Calculated properties

- Au2Ge2Te5 [P-3m1]: LDA (VWN) (remark: doubtful) density of states within about 0.2 eV of the Fermi level 0.418 states/eV per atom
- LaScSi$_{2}$O$_{7}$ [No. 5], biaxially strained by +2.4% in the (010) plane: SCAN hole mass (harmonic mean over directions) 2.352 m_e, energy relative to the unstrained cell 11.21 meV/atom, mean in-plane stress, positive in tension 6.072 GPa
- K$_{2}$PdAgF$_{6}$ [No. 225]: PET-MAD-S 1.6 (machine-learned potential) volume 15.8 Å³ per atom
- SrClI [No. 216]: GGA-PBEsol (remark: without LO-TO splitting) top optical phonon 121 cm⁻¹